We ran r2SCAN+rVV10 on the ligand transfer F* + Al(CH3)3 → CH3* + AlF(CH3)2, which hands CH3 to a top Al atom (originally bonded to 2 O and 2 F; already with 1 CH3 in place of as many F) on fluorinated α-Al$_{2}$O$_{3}$(0001) with 10.2×10¹⁴ F/cm² (1.37 nm² cell) (remark: not checked against measurements; the ligand ends on another atom; the starting surface has a lower form) and found that its ΔE$_{r}$ from isolated reactants to desorbed products is -0.39 eV. When the reaction Al(N(CH3)2)2Cl* → Al(N(CH3)2)Cl* + N(CH3)2* on Al/Cu-terminated η2-CuAl(001) (axes b < c < a) is calculated with RPBE//rev-vdW-DF2 (remark: this method puts whole depositions too far uphill), the reaction energy relative to isolated adsorbed species, without coadsorbate interactions is 0.21 eV. When the reaction CH3CNHCH3* → CH3CNHCH2* + H* on Co/Si-terminated CoSi2(110) is calculated with r2SCAN+rVV10//rev-vdW-DF2 (remark: not checked against measurements), the reaction energy relative to isolated adsorbed species, without coadsorbate interactions is -0.25 eV. When the reaction Se-Se + HCl → Se-Cl + H-Se of one molecule with one Se-Se bond in amorphous As2Se3 (at one 2.35 Å bond picked as typical, with the attacked Se bonded to 1 Se and 1 As, and the leaving Se to 1 Se and 1 As at an angle of 103° to the bond) is calculated with r2SCAN on r2SCAN+rVV10 geometries (remark: the same calculation in r2SCAN+rVV10 missed its lab check on reaction energies; a learned potential made the glass), the ΔE$_{r}$ with respect to the isolated gas molecule and the empty glass host (exothermic if < 0) is 1.33 eV.